Q: What does RPBE//r2SCAN+rVV10 give for the reaction O-AlMe2* + O3 → O-AlMe(CH2-OOOH)* (oxidant's insertion; following O-H* + AlMe3 → O-AlMe2* + CH4; the grafted Al is bonded to one O and one OH of the surface) on hydroxylated α-Al2O3(0001), with 15.3 bridging OH per nm² (1.37 nm² cell) (remark: not checked against measurements; a higher saddle may lie on the way; one determinant describes ozone poorly)?
A: The E_TS relative to separated reactants is 0.62 eV.